Computed values

the aqueous cleavage of the Si-N bond of Si(NH2)2F-NHSiH3 (a cluster model of silicon nitride) by HF2⁻, 2 further explicit waters, etchant at 1 mol/L, an alternative to the lowest path found, associative path by PBE0-D3(BJ)/SMD//B3LYP-D4 (remark: this method missed its lab check; ωB97M-V's Si-N barriers are far below those from measured etch rates) → free energy of activation ΔG_act (25 °C, max. rise from reactants or any prior minimum) 59.0 kJ mol⁻¹
wet-etch step in which aqueous H3O⁺ hydrolyzes the Si-C bond of a Si(OH)3-CH(SiH3)2 cluster representing SiC or SiCO, 3 additional explicit waters, etchant concentration 1 mol/L, direct mechanism with no adduct formation, alternative to the lowest-energy path located by ωB97M-V/C-PCM//B3LYP-D4 (remark: this method missed its lab check; probably too high, as the hydronium must stay beside the bond) → free energy of activation ΔG_act (25 °C, max. rise from reactants or any prior minimum) 173.9 kJ mol⁻¹
the aqueous cleavage of the Si-O bond of Si(OH)3-OAs(OH)2 (a cluster model of arsenic-doped oxide) by HF with H3O⁺, 3 further explicit waters, etchant at 1 mol/L, its parts already together, an alternative to the lowest path found, associative path by PBE0-D3(BJ)/SMD//B3LYP-D4 (remark: this method missed its lab check) → free energy of activation ΔG_act (25 °C, max. rise from reactants or any prior minimum) 51.0 kJ mol⁻¹
HF-assisted hydrolysis of the Si–F bond in SiH3-F in aqueous solution, associative pathway, 3 additional explicit waters, etchant concentration 1 mol/L by ωB97M-V/C-PCM//B3LYP-D4 (remark: this method missed its lab check) → free energy of activation ΔG_act (25 °C, max. rise from reactants or any prior minimum) 67.7 kJ mol⁻¹, log10 of the pseudo-first-order Eyring rate constant per bond in s⁻¹ at 25 °C and 1 mol/L etchant 0.9